DFT results

r2SCAN+rVV10 predicts that ordered In$_{0.5}$Ga$_{0.5}$Sb$_{2}$ (space group #8) has a formation energy per atom of -0.11 eV/atom.